Calculations on the (0001) surface of beta-Sn3N4 in P63/m (8.6 Å film) with r2SCAN yield a calculated band gap of 0.3 eV. In experiments on bulk Sn3N4 (γ, spinel, Fd-3m), the band gap is 1.6 eV (direct, approximate).
Calculations on a neutral Hf vacancy in Hf2CN in R-3m (28-atom cell) with PBEsol yield a density of states within about 0.4 eV of the Fermi level of 0.156 states/eV per atom.
With LAK, we obtain for Ba₃ZrSn₂O₉ in No. 164 (remark: doubtful: it includes the strain energy of another functional's geometry) a formation energy of -2.9 eV/atom.
With PBE, we obtain for Ba₃ZrSnO₇ in No. 107 a lattice constant a of 4.225 Å and a lattice constant c of 21.80 Å.
With r2SCAN+D3(BJ)-ATM, we obtain for PbFCl-type zirconium oxide sulfide a formation energy of -2.9 eV/atom.
Calculations on In3GaSe4 in Cm with PBE+D3(BJ) yield a lattice constant a of 16.62 Å, a lattice constant b of 3.964 Å, a lattice constant c of 6.884 Å, a density of 5.396 g/cm³, a mean distance to the nearest neighbour of 2.586 Å and a β of the conventional cell of 97.93 °.
With HSE06, we obtain for AlBCO in No. 156 a calculated band gap of 2.4 eV.
Calculations on dipotassium tetrabromopalladate (K₂PdBr₄) in No. 123 with PBEsol yield a highest zone-centre vibration of the computed cell of 258.4 cm⁻¹.